Computed values

| Crystal | Symmetry | Case | Method | Remark | Result |
|---|---|---|---|---|---|
| Si | - | H<sub>i</sub>-Zn<sub>Si</sub> complex, most stable configuration of each charge state | HSE06 | - | formation energy relative to the unstrained crystal at -1.5% hydrostatic volume strain, defect charge 0 96 meV; formation energy relative to the unstrained crystal at +1.5% hydrostatic volume strain, defect charge 0 -99 meV; ΔE<sub>form</sub> (-1% strain, uniaxial stress ∥ [110], q = 0, most stable orientation) -10 meV; ΔE<sub>form</sub> (+1% strain, uniaxial stress ∥ [110], q = 0, most stable orientation) -73 meV |
| gallium phosphide GaP | - | H<sub>i</sub>-Cd<sub>Ga</sub> complex, most stable configuration of each charge state | HSE06 | the pair may not be bound; not checked against measurements | hydrostatic strain-induced shift in formation energy for charge state q = -2 at ΔV/V = -1.5%, with E<sub>F</sub> at the valence band maximum 102 meV; hydrostatic strain-induced shift in formation energy for charge state q = -2 at ΔV/V = +1.5%, with E<sub>F</sub> at the valence band maximum -105 meV; formation energy shift for q = -2 at E<sub>F</sub> = E<sub>V</sub> under -2% in-plane biaxial strain on (001), energetically preferred orientation -17 meV; formation energy shift for q = -2 at E<sub>F</sub> = E<sub>V</sub> under +2% in-plane biaxial strain on (001), energetically preferred orientation -440 meV; change in defect formation energy at -1% strain under uniaxial stress along [110] for charge state -2, most favorable orientation, Fermi level at the VBM -93 meV; change in defect formation energy at +1% strain under uniaxial stress along [110] for charge state -2, most favorable orientation, Fermi level at the VBM -116 meV |
| α-Al2O3 | R-3c | Y on Al's site next to Y on Al's site, in its lowest form at each charge | HSE06 | the supercell may bias an open shell's anisotropy; not checked against measurements | hydrostatic strain-induced shift in formation energy for charge state q = +1 at ΔV/V = -1.5%, with E<sub>F</sub> at the valence band maximum 614 meV; hydrostatic strain-induced shift in formation energy for charge state q = +1 at ΔV/V = +1.5%, with E<sub>F</sub> at the valence band maximum -606 meV; strain-induced shift in formation energy under -2% in-plane biaxial strain on (001), q = +1, E<sub>F</sub> = E<sub>VBM</sub> 1781 meV; strain-induced shift in formation energy under +2% in-plane biaxial strain on (001), q = +1, E<sub>F</sub> = E<sub>VBM</sub> -1503 meV; change in defect formation energy at -1% strain under uniaxial stress along [100] for charge state +1, most favorable orientation, Fermi level at the VBM 283 meV; change in defect formation energy at +1% strain under uniaxial stress along [100] for charge state +1, most favorable orientation, Fermi level at the VBM -304 meV |
| gallium nitride GaN | - | Mg<sub>Ga</sub>-F<sub>N</sub> complex, most stable configuration of each charge state | HSE06 | not checked against measurements | hydrostatic strain-induced shift in formation energy for charge state q = +1 at ΔV/V = -1.5%, with E<sub>F</sub> at the valence band maximum 134 meV; hydrostatic strain-induced shift in formation energy for charge state q = +1 at ΔV/V = +1.5%, with E<sub>F</sub> at the valence band maximum -136 meV; strain-induced shift in formation energy under -2% in-plane biaxial strain on (001), q = +1, E<sub>F</sub> = E<sub>VBM</sub> 331 meV; strain-induced shift in formation energy under +2% in-plane biaxial strain on (001), q = +1, E<sub>F</sub> = E<sub>VBM</sub> -236 meV; change in defect formation energy at -1% strain under uniaxial stress along [100] for charge state +1, most favorable orientation, Fermi level at the VBM 90 meV; change in defect formation energy at +1% strain under uniaxial stress along [100] for charge state +1, most favorable orientation, Fermi level at the VBM -37 meV |
| 4H-SiC | - | V<sub>Si</sub>-Cl<sub>C</sub> complex, most stable configuration of each charge state | HSE06 | not checked against measurements | formation energy relative to the unstrained crystal at -1.5% hydrostatic volume strain, defect charge 0 162 meV; formation energy relative to the unstrained crystal at +1.5% hydrostatic volume strain, defect charge 0 -173 meV; strain-induced shift in formation energy under -2% in-plane biaxial strain on (001), charge state q = 0 258 meV; strain-induced shift in formation energy under +2% in-plane biaxial strain on (001), charge state q = 0 -405 meV; ΔE<sub>form</sub> (-1% strain, uniaxial stress ∥ [100], q = 0, most stable orientation) 43 meV; ΔE<sub>form</sub> (+1% strain, uniaxial stress ∥ [100], q = 0, most stable orientation) -98 meV |
| monoclinic ZrO<sub>2</sub> | - | Mg<sub>Zr</sub>-Ge<sub>Zr</sub> complex, most stable configuration of each charge state | HSE06 | not checked against measurements | hydrostatic strain-induced shift in formation energy for charge state q = -2 at ΔV/V = -1.5%, with E<sub>F</sub> at the valence band maximum -27 meV; hydrostatic strain-induced shift in formation energy for charge state q = -2 at ΔV/V = +1.5%, with E<sub>F</sub> at the valence band maximum 45 meV; strain-induced shift in formation energy under -2% in-plane biaxial strain on (001), q = -2, E<sub>F</sub> = E<sub>VBM</sub> -199 meV; strain-induced shift in formation energy under +2% in-plane biaxial strain on (001), q = -2, E<sub>F</sub> = E<sub>VBM</sub> 123 meV; formation energy relative to the unstrained crystal at -1% strain under [100] uniaxial stress, charge -2, Fermi energy at the valence band edge 62 meV; formation energy relative to the unstrained crystal at +1% strain under [100] uniaxial stress, charge -2, Fermi energy at the valence band edge -56 meV |
| aluminum arsenide AlAs | - | Fe<sub>Al</sub>, most stable configuration of each charge state | HSE06 | not checked against measurements | formation energy relative to the unstrained crystal at -1.5% hydrostatic volume strain, defect charge 0 0 meV; formation energy relative to the unstrained crystal at +1.5% hydrostatic volume strain, defect charge 0 0 meV; strain-induced shift in formation energy under -2% in-plane biaxial strain on (001), charge state q = 0 -12 meV; strain-induced shift in formation energy under +2% in-plane biaxial strain on (001), charge state q = 0 -9 meV; formation energy change ΔE<sub>form</sub> of the defect in charge state 0 (uniaxial stress ∥ [110], -1% strain) -2 meV; formation energy change ΔE<sub>form</sub> of the defect in charge state 0 (uniaxial stress ∥ [110], +1% strain) -2 meV |
| rhombohedral perovskite LaAlO<sub>3</sub> | - | V<sub>O</sub>-Mg<sub>Al</sub> complex, most stable configuration of each charge state | HSE06 | rough, as the host's stress is far from linear; the supercell may bias an open shell's anisotropy; not checked against measurements | formation energy relative to the unstrained crystal at -1.5% hydrostatic volume strain, defect charge 0 85 meV; formation energy relative to the unstrained crystal at +1.5% hydrostatic volume strain, defect charge 0 -92 meV; strain-induced shift in formation energy under +2% in-plane biaxial strain on (001), charge state q = 0 -241 meV; ΔE<sub>form</sub> (-1% strain, uniaxial stress ∥ [100], q = 0, most stable orientation) -1 meV; ΔE<sub>form</sub> (+1% strain, uniaxial stress ∥ [100], q = 0, most stable orientation) -52 meV |